{"compound": "water-induced Ge–H bond scission in the Ge(GeH3)2(OH)–H cluster model of Ge in aqueous media", "system": "direct reaction in pure water with 3 more waters included explicitly, no intermediate adduct", "method": "B3LYP-D4/C-PCM", "remark": "this method missed its lab check; ωB97M-V's barriers for Ge and SiGe are far above those from measured etch rates", "Gibbs energy rise at 25 °C (between the two points that set ωB97M-V's barrier) [kJ/mol]": 161.6}
{"compound": "near-interfacial oxygen vacancy in the Al2O3/GaN(0001) system", "system": "interface 2 between GaN (N face, (000-1)) and amorphous Al2O3, 1.1 Å into the Al2O3, 3 Al nearest neighbours", "method": "hybrid DFT (HSE06)", "remark": "one site in one model; the defect moves or rebonds away from this site; not converged with the cell's size; this method missed its lab check", "effective correlation energy U (charge -1) [eV]": 0.33}
{"compound": "α-quartz silica", "system": "Li in an interstitial position, net spin moment: 1 μB for charge 0, 0 μB for charge -1", "method": "HISS", "remark": "one charge is never the lowest (negative U); one vibration describes it poorly; such barriers missed their lab check, and real ones can be far lower", "classical capture barrier from the configuration-coordinate curves (electron capture at charge 0) [eV]": 0.40, "Marcus capture barrier (electron capture at charge 0) [eV]": 0.02, "Marcus capture barrier (hole capture at charge -1) [eV]": 1.87}
{"compound": "SiOCN glass (H atomic fraction 11%, model stoichiometry Si40O40N18C10H14)", "system": "reaction Si-C + NH3 → Si-NH2 + H-C of one molecule with one Si-C bond, at one 1.89 Å bond picked for a low transition state, with the attacked Si bonded to 2 O, 1 N and 1 C, and the leaving C to 2 H and 2 Si at angles of 101°, 111° and 118° to the bond", "method": "transition-state theory on r2SCAN+rVV10", "remark": "not checked against measurements; the glass is a bond-switching model; may be several orders of magnitude too high; no tunnelling or back reaction", "log10 of the rate constant in s⁻¹ (once the molecule is beside the bond, 25 °C)": -8.8, "log10 of the rate per bond in s⁻¹ (in equilibrium with the gas at 1 bar, 25 °C)": -14.0}
{"compound": "formation of SiHF(GeH3)2 and GeH4 from HF and SiH(GeH3)3 in aqueous solution", "system": "purely implicit solvation in pure water, undissociated molecules at 1 M", "method": "ωB97M-V/C-PCM//B3LYP-D4", "remark": "checked against only a few measurements", "Gibbs energy of reaction at 25 °C [kJ/mol]": -81.9}
{"compound": "gaseous PO", "system": "name: phosphorus monoxide", "method": "PBE0-D3(BJ)//ωB97X-D3(BJ)", "remark": "not checked against measurements", "vertical ionization energy [eV]": 8.70, "adiabatic ionization energy [eV]": 8.60, "vertical electron affinity [eV]": 1.14, "adiabatic electron affinity [eV]": 1.24, "anion vertical detachment energy [eV]": 1.34}
{"compound": "zirconium nitride", "space_group": "Fm-3m, no. 225", "method": "DFT (r2SCAN)", "remark": "not checked against measurements", "bulk ballistic conductance per area at 300 K (along [111]) [×10¹⁵ S/m²]": 1.16}
{"compound": "bare TiN(100) surface", "system": "reaction [CH3O]* + Ru(EtCp)(dmpd) → dmpd* + [CH3O]Ru(EtCp) (Ru(EtCp)(dmpd) = (2,4-dimethylpentadienyl)(ethylcyclopentadienyl)ruthenium) at a full inhibitor layer of trimethoxy(propyl)silane (bound by Si(nPr)(OMe)3 → SiC5H13O2* + CH3O*; 1.7 per nm²), 1.78 nm² surface unit cell", "method": "optB88-vdW//r2SCAN+rVV10", "remark": "not checked against measurements; from a constrained structure, not a true saddle", "transition-state energy (relative to the separated reactants) [eV]": 4.35}
{"compound": "ZrCp(NMe2)3 adsorbed on bare MgO(100)", "system": "associative (non-dissociative) adsorption at 0.71 nm⁻²", "method": "HSE06-D3//r2SCAN+rVV10", "remark": "not checked against measurements; a bond of the surface opens", "adsorption energy (negative if bound) [eV]": -1.70}
{"compound": "fcc Cu(111) / 1 atomic plane of hcp Ru(0001) / fcc Cu(111) junction", "system": "listed from the bottom up, coherent, strained by up to 6.5%, close-packed rows parallel, the two leads aligned", "method": "PBEsol + Landauer transport", "remark": "the same calculation in r2SCAN missed its lab check on sharp joins of pure metals; an idealized interface; its magnetic state is unsure", "specific resistance [fΩ m²]": 0.346, "mean electron reflection probability [%]": 27.9, "Landauer conductance per area [×10¹⁵ S/m²]": 0.8046}
{"compound": "amorphous In-Ga-Zn oxide (In:Ga:Zn = 3:1:1)", "system": "O atom (bonded to 4 In; 2.53 Å from the defect) at an O vacancy holding one H (charge -1; as H on metal; the missing O was bonded to 2 In and 1 Zn; nearest metals Ga at 1.1 Å, Zn at 1.8 Å, Zn at 2.0 Å, In at 3.3 Å and Zn at 3.4 Å)", "method": "LAK on r2SCAN geometries", "remark": "such values missed their lab check; a learned potential made the glass; it may ionize in a larger cell; metals trap two of the electrons, and in HSE06 such forms are almost never as stable as charge +1", "quadrupole coupling C_Q of ¹⁷O [MHz]": 1.86}
{"compound": "the gas-phase dissociation AlHI2⁺ → AlI2⁺ + H", "method": "ωB97M-V//ωB97X-D3(BJ)", "remark": "not checked against measurements", "dissociation energy at 0 K [eV]": 1.21}
{"compound": "Si-N hydrolysis in Si(OSiH3)(NH2)2-NHSiH3 (SiON cluster model, aqueous, H3PO4-assisted)", "system": "associative attack at 1 molar etchant, with 3 more water molecules included explicitly", "method": "LC-ωPBE-D3(BJ)/SMD//B3LYP-D4", "remark": "this method missed its lab check", "Gibbs energy of the fourth intermediate relative to the separated reactants (adduct, 25 °C) [kJ/mol]": -55.7, "Gibbs energy of the fifth transition state relative to the separated reactants (Si-O breaks, 25 °C) [kJ/mol]": -25.8, "Gibbs energy of the fifth intermediate relative to the separated reactants (adduct, 25 °C) [kJ/mol]": -51.8, "Gibbs energy of the sixth transition state relative to the separated reactants (2 H transfers, 25 °C) [kJ/mol]": -13.8, "Gibbs energy of the sixth intermediate relative to the separated reactants (adduct, 25 °C) [kJ/mol]": -19.2, "Gibbs energy of the seventh transition state relative to the separated reactants (H transfer, 25 °C) [kJ/mol]": -17.7}
{"compound": "molybdenum", "space_group": "Im-3m, no. 229", "system": "tensile axis ∥ [111], all other σ_ij = 0", "method": "DFT (r2SCAN)", "remark": "past the first instability in r2SCAN", "strain energy (at 22.5% tensile strain) [meV/atom]": 392.5, "strain energy (at 25% tensile strain) [meV/atom]": 461.6, "strain energy (at 27.5% tensile strain) [meV/atom]": 528.7}
{"compound": "gas-phase reaction Ti(GeH3)Cl3 → TiCl3 + GeH3", "method": "ωB97M-V//PBE0-D3(BJ)", "remark": "not checked against measurements; unsure, as CCSD(T) disagrees", "bond dissociation enthalpy at 298 K [kJ/mol]": 140.2, "Gibbs energy of reaction at 298 K and 1 bar [kJ/mol]": 93, "Gibbs energy of reaction at 500 K and 1 bar [kJ/mol]": 59, "Gibbs energy of reaction at 700 K and 1 bar [kJ/mol]": 27}
{"compound": "CuAl2", "space_group": "I4/mcm", "system": "(100) surface, outer planes as cut: Al2/Cu2/Al2/Al2 at depths of 0.0/1.0/1.9/3.0 Å, axes: 6.0 × 6.0 × 4.9 Å", "method": "optB88-vdW//rev-vdW-DF2", "remark": "not checked against measurements", "work function [eV]": 4.57}
{"compound": "gaseous Ti(OtBu)⁺", "system": "triplet, rearranged, cation of: (tert-butoxo)titanium", "method": "ωB97X-D3(BJ)", "Hirshfeld charge on the Ti atom [e]": 0.85, "Hirshfeld spin population on the Ti atom": 1.91}
{"compound": "gaseous SiMe2(OiPr)", "system": "name: isopropoxodimethylsilicon", "method": "ωB97M-V without VV10//ωB97X-D3(BJ)", "remark": "not checked against measurements", "mean static electronic polarizability [Å³]": 15.0}
{"compound": "adsorbate-free In2O3(111) (bixbyite)", "system": "reaction In* + 3 CH3COOH(g) → In vacancy holding 3 H + In(CH3COO)3(g) at a top In atom (originally bonded to 5 O), surface unit cell of 1.78 nm²", "method": "HSE06-D3(BJ)//r2SCAN+rVV10", "remark": "r2SCAN+rVV10 missed its lab check on which materials etch", "overall reaction energy per atom removed [eV]": -0.80}
{"compound": "wurtzite aluminum nitride", "space_group": "P6_3mc, no. 186", "system": "Pt in an interstitial position, at the lowest point of the migration energy curve", "method": "DFT (r2SCAN)", "remark": "not checked against measurements", "lowest principal value of the elastic dipole (positive if it expands the crystal) (charge 0) [eV]": 20.1, "middle principal value of the elastic dipole (positive if it expands the crystal) (charge 0) [eV]": 20.5, "highest principal value of the elastic dipole (positive if it expands the crystal) (charge 0) [eV]": 35.6}
{"compound": "wurtzite gallium nitride", "space_group": "P6_3mc, no. 186", "system": "Mn atom occupying a Ga lattice site, net spin moment: 2 μB for charge +2, 3 μB for charge +1", "method": "hybrid DFT (HSE06)", "remark": "such values missed their lab check", "emission width at 0 K (electron capture at charge +2) [eV]": 0.52}
{"compound": "amorphous InGaZnO4 of low density (5.53 g/cm³)", "system": "O atom (of a hydroxyl; neighbours Ga at 1.95 Å (which has 4 O), Ga at 2.17 Å (5 O), Zn at 2.20 Å (5 O); H at 0.976 Å; 0.98 Å from the defect) at interstitial H (charge +1; as a hydroxyl; nearest metals Ga at 2.4 Å, Ga at 2.6 Å, Zn at 2.6 Å, Zn at 2.9 Å and Ga at 3.0 Å), 1 eV broadening, energy scale calibrated to ZnO's measured peak", "method": "r2SCAN with half a core hole", "remark": "not checked against measurements; a learned potential made the glass", "peak cross-section of the O K-edge absorption (1st of 2 peaks) [Mb]": 1.49, "peak cross-section of the O K-edge absorption (2nd of 2 peaks) [Mb]": 1.31}
{"compound": "the gas-phase dissociative ionization e⁻ + InMe(acac) → InMe⁺ + acac + 2 e⁻", "system": "acac: acetylacetonato", "method": "ωB97M-V//ωB97X-D3(BJ)", "remark": "not checked against measurements", "thermochemical threshold energy at 0 K [eV]": 9.78}
{"compound": "MgF2(110)", "system": "ligand transfer F* + Al(CH3)3 → CH3* + AlF(CH3)2, which hands CH3 to a top Mg atom (originally bonded to 5 F), 1.58 nm² cell", "method": "r2SCAN+rVV10", "remark": "not checked against measurements", "adsorption energy before reaction (negative if bound) [eV]": -1.47, "reaction energy (from the separated reactants to the separated products) [eV]": 1.40}
{"compound": "CH4 adsorbed on diamond(100)-(2×1) with one H on each dimer atom", "system": "associative (non-dissociative) adsorption at 0.99 nm⁻²", "method": "ωB97M-V//r2SCAN+rVV10", "remark": "not checked against measurements", "adsorption energy (negative if bound) [eV]": -0.13}
{"compound": "tungsten trioxide", "space_group": "P2_1/c, no. 14", "system": "B in an interstitial position", "method": "hybrid DFT (HSE06)", "remark": "a lower state may be missing; a less sure level; not converged with the cell's size; the host's gap is unsure; this method missed its lab check", "transition level above valence band (+3/+2) [eV]": 2.23, "transition level below conduction band (+3/+2) [eV]": 0.87}
{"compound": "Ir(111)-(2×2) with 0.25 ML of O in fcc sites", "system": "O atom (in C6H15O3Si; bonded to C and Si, and to Ir of the surface) of reacted Si(OEt)4 (split into C6H15O3Si (on Ir and O) and C2H5O (on Ir)), adsorbate coverage of 0.98 per nm²", "method": "PBEsol ΔSCF on r2SCAN+rVV10 geometries", "remark": "its lab check passed, but had no case like this; other products may be lower", "core-level O 1s binding energy (from the Fermi level, calibrated to one measured line) [eV]": 531.97}
{"compound": "gas-phase dissociative ionization e⁻ + MoMe(CO) → Mo(CO) + CH3⁺ + 2 e⁻", "method": "CCSD(T)//ωB97X-D3(BJ)", "remark": "not checked against measurements", "thermochemical threshold energy at 0 K [eV]": 12.46}
{"compound": "aqueous oxidation of the Si-H bond of Si(OSiH3)3-H (a cluster model of silicon's native oxide) by peracetic acid with HF", "system": "3 extra waters included explicitly, relative to the preassociated etchant at 1 M, multistep oxidation path", "method": "ωB97M-V/SMD//B3LYP-D4", "remark": "this method missed its lab check", "Gibbs energy barrier at 25 °C (largest rise from the reactants or any minimum reached first) [kJ/mol]": 114.9, "log10 of the Eyring rate per bond in s⁻¹ (25 °C, 1 mol/L of preassociated etchant)": -7.3}
{"compound": "amorphous In-Ga-O with In:Ga = 1:5", "system": "H atom (of a hydroxyl; nearest O at 0.999 and 1.73 Å; its O has Ga at 1.91 Å (which has 4 O), Ga at 1.97 Å (5 O)) at interstitial H (charge +1; as a hydroxyl; nearest metals Ga at 2.3 Å, Ga at 2.4 Å, Ga at 2.5 Å, In at 3.1 Å and In at 3.2 Å)", "method": "HSE06 on r2SCAN geometries", "remark": "such values missed their lab check, which had only other elements; a learned potential made the glass", "quadrupole coupling C_Q of ²H [MHz]": 0.197, "field-gradient asymmetry η": 0.07}
{"compound": "gas-phase DEA reaction VF4 + e⁻ → VF3 + F⁻", "method": "r2SCAN-D4//ωB97X-D3(BJ)", "remark": "not checked against measurements; a structure keeps a stray imaginary mode", "thermochemical threshold energy at 0 K [eV]": 1.77}
{"compound": "gas-phase dissociative electron attachment e⁻ + GeMe2(OH)2 → GeMe(OH)2 + CH3⁻", "method": "r2SCAN-D4//ωB97X-D3(BJ)", "remark": "not checked against measurements", "thermochemical threshold energy at 0 K [eV]": 3.25}